crystal	space group	theory	result
monoclinic lanthanum gold oxide (LaAu2O4)	C2/c, No. 15	HSE06	size of the largest magnetic moment inside any gold atomic sphere 0.49 μB; size of the largest magnetic moment inside any oxygen atomic sphere 0.12 μB
trigonal mercury titanium vanadium iodide (HgTiVI6)	P312, No. 149	HSE06	size of the largest magnetic moment inside any vanadium atomic sphere 2.66 μB
cubic manganese hafnium fluoride (MnHfF6)	Fm-3m, No. 225	HSE06	size of the largest magnetic moment inside any manganese atomic sphere 4.29 μB
monoclinic CuPO3F·2H2O	P21/c, No. 14	HSE06	size of the largest magnetic moment inside any copper atomic sphere 0.79 μB
monoclinic calcium manganese titanium oxide (Ca2MnTiO6)	P21/c, No. 14	HSE06	size of the largest magnetic moment inside any manganese atomic sphere 2.58 μB
rhombohedral copper rhodium oxide (CuRh3O6)	R3, No. 146	HSE06	size of the largest magnetic moment inside any copper atomic sphere 0.91 μB; size of the largest magnetic moment inside any oxygen atomic sphere 0.14 μB; size of the largest magnetic moment inside any rhodium atomic sphere 0.14 μB
RbMnZrF7	Cmcm	HSE06	size of the largest magnetic moment inside any manganese atomic sphere 4.31 μB
tetragonal rubidium manganese bromide (Rb2MnBr5)	I4mm, No. 107	HSE06	size of the largest magnetic moment inside any manganese atomic sphere 3.95 μB